OPSe2Y4 (P2/m)
functional: r2SCAN
heat of formation: -2.20 eV/atom